Computed values

[hybrid DFT (HSE06)] Ti2FePdSb2 (I-42d): enthalpy of formation = -0.51 eV atom⁻¹